- low-density amorphous InGaZnO4 (5.24 g/cm³), In atom (with a share of the trapped electrons; neighbours O at 2.06, 2.09 and 2.25 Å; nearest metal In at 2.76 Å; 2.13 Å from the defect) at an O vacancy holding one H (charge -1; as H on metal; the missing O was bonded to 2 In and 2 Zn; nearest metals In at 1.5 Å, In at 2.1 Å, Zn at 2.5 Å, Zn at 2.6 Å and Ga at 3.9 Å): LAK on r2SCAN geometries (remark: such values missed their lab check, which had only other elements; a learned potential made the glass; metals trap two of the electrons, and in HSE06 such forms are almost never as stable as charge +1; the sign means little, as η is near 1) ¹¹⁵In C_Q -289 MHz, electric field gradient asymmetry parameter 0.96